Relaxed structures from a DFT study of an N vacancy near the interface of HfO2 on GaN(0001)

They can include metastable forms and reference structures, such as a clean host or a free molecule. Learned potentials proposed many of the starting structures, and made any amorphous part.

A periodic cell (Ga150H8Hf72N149O146, charge +2, net moment 1 μB), relaxed in HSE06:
525
Lattice="11.037 11.47 0 -11.92 11.47 0 0.3635 -0.1144 23.3649" pbc="T T T"
N 5.351 14.872 0.05
N 0.589 1.627 0.149
N -2.529 2.619 0.057
N 2.575 4.009 0.144
N -0.512 4.738 0.145
N -6.594 6.409 0.147
N 4.884 6.407 0.125
N -1.205 7.87 0.097
N -10.487 10.267 0.108
N 1.008 10.261 0.125
N -5.189 11.903 0.087
N 6.291 11.895 0.072
N -2.967 14.072 0.091
N -6.145 14.887 0.094
N 2.131 15.457 0.102
N -0.938 16.191 0.149
N 1.392 18.497 0.145
N -1.662 19.348 0.077
N 1.865 7.05 0.232
N -4.468 8.646 0.207
N 7.016 8.64 0.211
N -7.314 9.355 0.221
N 4.179 9.354 0.217
N 0.141 13.071 0.191
N -3.466 5.654 0.266
N -2.139 10.935 0.332
N 9.344 10.941 0.307
N -8.261 12.473 0.325
N -3.907 17.112 0.277
N 3.239 12.46 0.373
Ga 4.38 4.595 0.748
Ga 0.564 8.445 0.734
Ga -2.642 9.08 0.718
Ga 3.936 16.052 0.716
Ga 0.111 19.907 0.698
Ga -3.085 20.559 0.715
Ga -0.757 2.931 0.798
Ga -3.917 3.802 0.769
Ga 1.249 5.279 0.83
Ga -1.644 6.115 0.833
Ga -5.629 10.09 0.85
Ga 5.85 10.085 0.844
Ga -8.683 10.614 0.757
Ga 2.813 10.608 0.774
Ga -3.426 12.32 0.808
Ga 8.053 12.33 0.774
Ga -1.18 14.383 0.833
Ga -4.371 15.267 0.791
Ga 0.821 16.731 0.805
Ga -2.08 17.584 0.82
Ga 3.59 7.643 0.943
Ga -6.528 13.121 0.85
Ga 4.966 13.111 0.853
Ga -9.671 13.694 0.906
Ga 1.815 13.679 0.902
Ga 3.097 19.085 0.913
Ga -4.838 6.87 0.955
Ga -11.808 11.42 0.967
Ga -0.325 11.4 0.99
Ga -5.277 18.336 0.956
N -3.899 3.822 2.743
N 4.444 4.587 2.743
N 0.517 8.401 2.732
N -2.591 9.141 2.722
N 8.034 12.24 2.74
N 4.005 16.05 2.712
N 0.072 19.871 2.702
N -3.031 20.613 2.717
N -0.796 3.009 2.781
N 1.355 5.324 2.789
N -1.699 6.107 2.787
N -5.652 9.984 2.798
N 5.834 9.982 2.799
N -8.747 10.683 2.751
N 2.738 10.673 2.767
N -3.451 12.238 2.765
N -6.545 13.02 2.79
N 4.948 13.02 2.789
N -9.647 13.736 2.836
N 1.831 13.735 2.835
N -1.244 14.477 2.797
N -4.346 15.288 2.764
N 0.915 16.792 2.764
N -2.142 17.577 2.778
N 3.131 19.1 2.83
N -4.811 6.864 2.853
N 3.59 7.63 2.862
N -11.848 11.432 2.867
N -0.37 11.422 2.887
N -5.252 18.33 2.859
Ga -2.572 2.541 3.4
Ga 2.697 4.065 3.418
Ga -0.398 4.803 3.42
Ga -3.458 5.592 3.426
Ga 1.801 7.111 3.415
Ga -1.254 7.901 3.386
Ga -4.344 8.674 3.409
Ga 7.14 8.672 3.412
Ga -7.424 9.429 3.402
Ga 4.068 9.433 3.418
Ga -10.498 10.149 3.414
Ga 0.988 10.152 3.43
Ga -2.165 10.916 3.412
Ga 9.317 10.921 3.401
Ga -5.214 11.754 3.429
Ga 6.279 11.752 3.419
Ga -8.309 12.459 3.416
Ga 3.178 12.459 3.4
Ga -3.019 14.012 3.421
Ga -6.125 14.809 3.404
Ga 5.361 14.811 3.386
Ga 2.258 15.536 3.401
Ga -0.836 16.276 3.413
Ga -3.896 17.06 3.437
Ga 4.447 17.81 3.423
Ga 1.348 18.58 3.402
Ga -1.694 19.37 3.38
Ga 0.507 1.757 3.466
Ga 4.897 6.337 3.455
Ga 0.066 13.225 3.465
N 5.367 14.781 5.341
N 0.504 1.762 5.412
N 2.703 4.062 5.383
N -0.386 4.816 5.39
N -3.466 5.592 5.377
N 4.913 6.344 5.403
N 1.815 7.109 5.394
N -1.264 7.887 5.358
N 7.134 8.646 5.373
N -4.346 8.651 5.366
N -7.435 9.408 5.359
N 4.053 9.408 5.375
N 0.957 10.164 5.387
N -2.154 10.927 5.368
N 9.329 10.926 5.359
N -5.224 11.715 5.374
N 6.266 11.711 5.364
N -8.32 12.465 5.374
N 3.166 12.462 5.354
N 0.055 13.235 5.405
N -3.027 14 5.386
N 8.461 13.996 5.367
N -6.124 14.781 5.364
N 2.265 15.536 5.359
N -0.832 16.287 5.376
N -3.91 17.057 5.392
N 4.469 17.824 5.369
N 1.366 18.58 5.365
N -1.705 19.353 5.353
N 0.51 21.628 5.373
Ga 2.276 2.272 6.011
Ga -0.822 3.036 6.03
Ga 4.466 4.563 6.019
Ga 1.376 5.32 6.016
Ga -1.703 6.106 6.003
Ga -4.801 6.87 5.998
Ga 6.682 6.869 6.017
Ga 3.595 7.631 5.996
Ga 0.487 8.391 6.005
Ga -2.589 9.152 6.019
Ga 8.897 9.15 6.019
Ga -5.672 9.922 5.992
Ga 5.817 9.926 5.997
Ga -8.761 10.673 5.993
Ga 2.728 10.681 5.994
Ga -0.387 11.442 5.993
Ga 11.095 11.433 5.995
Ga -3.46 12.207 6.011
Ga 8.026 12.206 6.006
Ga -6.55 12.985 5.988
Ga 4.936 12.983 5.962
Ga 1.837 13.74 5.973
Ga -1.264 14.514 6.034
Ga -4.357 15.271 6.012
Ga 7.135 15.273 5.987
Ga 4.035 16.042 5.98
Ga 0.932 16.798 6.004
Ga -2.141 17.573 6.01
Ga 3.137 19.096 5.986
Ga 0.049 19.851 6.016
N -5.678 9.906 7.941
N 5.801 9.911 7.949
N -8.77 10.668 7.943
N 2.72 10.673 7.944
N -0.387 11.453 7.948
N -6.542 12.968 7.936
N 4.945 12.96 7.903
N 1.835 13.734 7.919
N 7.145 15.264 7.94
N 4.045 16.035 7.922
N 3.132 19.086 7.949
N 2.277 2.279 7.975
N -0.812 3.038 8.006
N 4.457 4.557 7.974
N 1.377 5.327 8.017
N -1.708 6.102 7.968
N -4.804 6.868 7.961
N 6.664 6.865 7.984
N 3.588 7.622 7.977
N 0.479 8.387 7.982
N -2.585 9.151 7.981
N 8.892 9.15 7.982
N 11.093 11.444 7.953
N -3.457 12.185 7.966
N 8.028 12.184 7.963
N -1.262 14.513 8.01
N -4.365 15.255 7.974
N 0.93 16.79 7.974
N -2.154 17.561 7.976
N 0.035 19.844 7.981
Ga 1.819 7.129 8.493
Ga 0.942 10.195 8.549
Ga -8.305 12.452 8.545
Ga 3.178 12.473 8.525
Ga 5.364 14.742 8.52
Ga 2.287 15.511 8.535
Ga 0.521 1.737 8.6
Ga 2.714 4.049 8.635
Ga -0.409 4.838 8.623
Ga -3.481 5.588 8.576
Ga 4.9 6.328 8.611
Ga -1.293 7.872 8.638
Ga -4.357 8.655 8.619
Ga 7.124 8.662 8.623
Ga -7.437 9.397 8.575
Ga 4.049 9.414 8.591
Ga -2.128 10.925 8.632
Ga 9.353 10.921 8.645
Ga -5.231 11.677 8.578
Ga 6.252 11.685 8.58
Ga 0.088 13.223 8.585
Ga -3.04 13.964 8.582
Ga 8.443 13.965 8.575
Ga -6.144 14.746 8.59
Ga -0.835 16.31 8.642
Ga -3.924 17.051 8.582
Ga 4.461 17.816 8.576
Ga 1.373 18.577 8.59
Ga -1.736 19.336 8.646
Ga 0.494 21.641 8.569
N 3.198 12.472 10.448
N 5.373 14.719 10.443
N -3.5 5.577 10.529
O 1.808 7.164 10.521
N -7.443 9.388 10.525
N 0.941 10.2 10.486
N -5.22 11.652 10.524
N 6.257 11.664 10.529
N -8.279 12.44 10.47
N 8.441 13.937 10.544
N -6.169 14.736 10.54
N 2.327 15.493 10.472
N -3.964 17.033 10.532
N 4.438 17.809 10.542
N 0.488 21.642 10.512
N 0.545 1.744 10.574
N 2.703 4.057 10.643
N -0.428 4.85 10.629
N 4.848 6.31 10.579
N -1.279 7.855 10.607
N -4.358 8.661 10.574
N 7.106 8.675 10.572
N 4.022 9.402 10.557
N -2.096 10.921 10.599
N 9.378 10.923 10.618
N 0.122 13.233 10.561
N -3.046 13.934 10.556
N 1.352 18.56 10.574
N -1.753 19.316 10.614
N -0.832 16.314 10.664
Ga 7.102 15.24 11.043
Ga -0.828 3.004 11.066
Ga -4.818 6.876 11.118
Ga 6.658 6.89 11.098
Ga 0.418 8.508 11.13
Ga -8.768 10.669 11.084
Ga 2.711 10.725 11.078
Ga 4.952 12.961 11.141
Ga -9.572 13.67 11.143
Ga 1.929 13.732 11.123
Ga -1.261 14.482 11.071
Ga -4.392 15.228 11.052
Ga 4.088 15.987 11.113
Ga 1.023 16.723 11.12
Ga 0.016 19.877 11.095
Ga 1.343 5.283 11.227
Ga 3.635 7.652 11.196
Ga -5.71 9.916 11.249
Ga -0.344 11.461 11.244
Ga -3.482 12.115 11.17
Ga 7.996 12.13 11.178
Ga -6.523 12.931 11.154
Ga 3.121 19.101 11.158
Ga 4.481 4.519 11.332
Ga -1.806 6.109 11.325
Ga 8.87 9.144 11.338
Ga -2.61 9.152 11.331
Ga 5.781 9.942 11.276
Ga 11.138 11.429 11.279
Ga -2.253 17.56 11.318
O -0.893 2.788 12.92
O 6.404 6.925 12.932
H -2.601 9.213 12.887
H 8.848 9.215 12.895
O -8.85 10.787 12.909
O 2.536 11.006 12.862
O 4.91 12.77 12.937
O -1.335 14.214 12.915
O -4.425 15.094 12.921
O 7.092 15.138 12.906
O 4.401 15.69 12.938
O 1.646 16.681 12.929
O -5.031 6.848 12.962
O 3.4 7.661 13.049
O 0.7 8.632 12.959
O -6.475 12.703 12.964
O -9.41 13.41 12.995
O 2.066 13.854 13.02
O 2.961 19.274 13.045
O 0.17 19.998 12.976
O -2.211 6.208 13.116
O -5.829 9.874 13.11
O 5.656 9.916 13.133
O -0.085 11.546 13.111
O -3.597 12.018 13.092
O 7.874 12.082 13.106
O -2.795 17.601 13.095
O -11.511 11.516 13.156
O -7.25 15.845 13.196
Hf 1.553 7.072 13.92
Hf -3.116 13.88 13.898
Hf 8.376 13.926 13.931
Hf 1.144 18.446 13.87
Hf 0.713 2.024 13.985
Hf 0.257 13.4 13.987
Hf -5.301 16.67 14.012
Hf -4.977 5.08 14.082
Hf -6.316 7.985 14.133
Hf -7.966 12.263 14.074
Hf 5.191 8.117 14.216
Hf 3.505 12.295 14.163
Hf -10.301 10.095 14.251
Hf 1.243 10.242 14.338
Hf 2.945 15.771 14.327
O 0.028 5.952 14.614
Hf -4.579 10.994 14.624
O 4.315 17.48 14.612
O 1.609 3.697 14.659
Hf 6.976 11.097 14.696
O -0.442 17.384 14.655
O 5.033 6.212 14.817
Hf -1.983 6.099 15.04
O -4.65 8.93 14.952
O 6.882 8.97 15.004
O -2.891 15.509 15.035
Hf -2.416 17.625 15.026
O -2.597 4.109 15.09
O 1.451 12.257 15.129
Hf 3.932 4.451 15.189
O 3.108 10.45 15.164
O 1.054 14.845 15.225
O -1.096 1.87 15.34
O 2.556 6.003 15.345
O -8.657 10.685 15.329
O -1.468 13.261 15.348
O 1.46 8.305 15.438
O 2.011 17.327 15.413
O 1.037 19.705 15.435
O -6.335 11.725 15.522
O 5.144 11.868 15.537
O -4.181 13.12 15.518
O 7.3 13.142 15.524
O 3.545 13.995 15.463
O -3.983 6.339 15.612
O -10.519 12.505 15.572
O -7.942 13.765 15.592
O -4.38 17.606 15.606
O -6.004 15.468 15.672
O -0.154 10.145 15.789
O 5.614 15.555 15.777
O -0.587 21.555 15.757
O -2.941 10.629 15.876
O 8.633 10.736 15.855
O -7.247 8.403 15.999
O 4.298 8.423 16.139
Hf 0.835 4.797 16.185
O -2.186 19.376 16.198
O -1.745 7.819 16.321
Hf 0.283 16.386 16.347
Hf -3.679 8.717 16.656
Hf 7.964 8.946 16.671
Hf -1.248 11.607 16.659
Hf 10.661 11.753 16.661
Hf -5.898 13.562 16.715
Hf 5.589 13.686 16.709
O -1.234 5.035 16.833
Hf -7.33 10.322 16.847
Hf -2.039 3.058 16.938
Hf 4.24 10.425 16.853
Hf -2.546 14.586 16.883
O -1.909 16.719 16.858
O 2.66 4.161 17.005
Hf 2.975 7.17 17.013
Hf 2.548 18.572 16.98
O -5.248 10.076 17.121
O 6.294 10.193 17.111
Hf 2.076 13.659 17.063
Hf -0.411 20.025 17.148
O 0.296 3.156 17.246
O 4.581 5.66 17.173
Hf 0.034 8.584 17.185
Hf -9.431 13.506 17.177
O 4.21 17.297 17.281
Hf -4.8 5.431 17.387
O 0.834 6.489 17.372
O 1.98 15.791 17.405
Hf -5.237 16.922 17.43
O 0.38 12.658 17.518
O -4.412 14.931 17.499
O 0.36 18.069 17.466
O 7.142 14.889 17.581
O -0.553 15.066 17.64
O 3.1 11.967 17.714
O -8.299 11.903 17.828
O 1.68 20.371 17.832
O -4.704 7.473 17.933
O 6.965 7.477 17.86
O 2.047 8.867 17.883
O 1.056 0.882 18.049
O -2.137 12.892 18.012
O 9.508 12.858 18.026
O 3.992 14.284 18.118
O -1.253 21.625 18.144
O -0.856 10.193 18.167
O -7.494 14.194 18.2
O 5.652 12.354 18.33
O -5.701 12.343 18.351
O -2.957 5.947 18.639
O -3.27 9.465 18.658
O 8.223 9.564 18.673
Hf 3.769 4.624 18.817
Hf -1.022 5.771 18.76
O -7.021 9.801 18.85
O 4.452 9.811 18.824
Hf 3.414 16.201 18.796
O -3.535 17.197 18.841
Hf -1.567 17.021 18.879
O 3.107 6.649 19.004
O 2.665 18.183 19.048
O -0.638 7.72 19.1
Hf -5.058 10.498 19.129
O -1.507 19.05 19.094
Hf 0.109 2.269 19.214
Hf 6.402 10.548 19.159
Hf -0.405 13.673 19.189
O -6.126 16.311 19.235
O 5.476 16.317 19.233
O 2.064 3.18 19.308
O 1.678 14.106 19.323
O -1.28 3.806 19.358
Hf 3.89 12.593 19.616
Hf -8.596 8.881 19.715
Hf 2.889 8.894 19.73
Hf -7.499 12.502 19.689
O -1.864 15.134 19.663
Hf -3.979 19.048 19.692
Hf -3.694 7.543 19.755
Hf -1.799 10.385 19.939
Hf 9.704 10.494 19.9
O -0.498 11.971 20.306
O -0.13 0.616 20.431
O 6.486 8.895 20.425
O 2.369 10.685 20.353
O -3.492 11.559 20.421
O 7.928 11.628 20.387
O -5.046 8.906 20.488
O -9.004 10.661 20.473
O 5.296 11.503 20.729
O -6.314 13.907 20.738
O 5.14 13.941 20.68
O 0.968 16.539 20.736
O -6.11 11.461 20.753
O 0.931 19.302 20.825
O -1.404 5.903 20.939
O -2.368 8.588 20.893
O 3.506 16.145 20.945
O 3.902 4.669 20.978
O 1.352 5.249 21.047
O 1.494 7.924 20.96
O -2.835 20.227 20.965
O -7.472 7.88 21.134
O 4.088 7.901 21.078
O -9.045 13.014 21.135
Hf -5.75 15.834 21.15
O -1.828 17.338 21.065
O -0.667 21.307 21.125
O 0.151 2.926 21.237
O -4.618 6.419 21.213
O 7.548 14.882 21.192
Hf 5.718 15.832 21.152
O -5.009 17.905 21.176
Hf -0.521 7.784 21.296
O -0.311 9.817 21.275
O 2.538 12.919 21.34
O -0.245 14.283 21.289
O -3.973 14.856 21.28
Hf -1.063 19.284 21.271
Hf 1.694 14.77 21.433
Hf 2.113 3.42 21.49
Hf -4.736 12.758 21.487
Hf 6.68 12.771 21.473
Hf 2.212 17.87 21.452
Hf -1.489 3.968 21.583
Hf 2.757 6.458 21.593
Hf -10.453 11.39 21.594
Hf 1.023 11.376 21.61
Hf -1.911 15.367 21.693
Hf -5.73 8.025 22.125
Hf 5.836 8.015 22.063
H -3.222 5.783 22.645
H -1.675 10.843 22.688
H 9.793 10.845 22.661
H 3.536 12.445 22.72
H -7.933 12.463 22.676
H -3.656 17.225 22.651
